{"compound": "Ac3Ga5SiO14", "space_group": "P3", "method": "r2SCAN meta-GGA", "electrons per atom (filled shells, Ga 4s)": 0.5, "band centre from the valence band top (filled shells, Ga 4s) [eV]": -5.10, "electrons per atom (filled shells, Ga 4p)": 0.8, "band centre from the valence band top (filled shells, Ga 4p) [eV]": -3.03, "electrons per atom (filled shells, Ac 6d)": 1.0, "band centre from the valence band top (filled shells, Ac 6d) [eV]": -2.50}
{"compound": "triclinic SrAgP3O9", "space_group": "P-1, No. 2", "method": "r2SCAN meta-GGA", "electrons per atom (filled shells, Ag 4d)": 9.9, "band centre from the valence band top (filled shells, Ag 4d) [eV]": -1.02, "electrons per atom (filled shells, P 3p)": 1.0, "band centre from the valence band top (filled shells, P 3p) [eV]": -6.39, "electrons per atom (filled shells, O 2p)": 4.9, "band centre from the valence band top (filled shells, O 2p) [eV]": -3.97}